Computed values

compound & space group & system & theory & remark & Δρ$_{⊥}$/ρ$_{0}$ (orbital, averaged over three axes, Bλ = 100 T·nm) [%] & Δρ$_{⊥}$/ρ$_{0}$ (orbital, averaged over three axes, Bλ = 1000 T·nm) [%] & orbital magnetoresistance with field parallel to current (average of three axes, B times mean free path = 100 T nm) [%] & orbital magnetoresistance with field parallel to current (average of three axes, B times mean free path = 1000 T nm) [%] \\
\hline
Sr$_{2}$Rh$_{5}$B$_{4}$ & #69 & structure optimized with r2SCAN, axes chosen so that c > b > a & r²SCAN+SOC + Boltzmann transport with a constant mean free path & not checked against measurements & 1.5 & 43 & 0.62 & 17 \\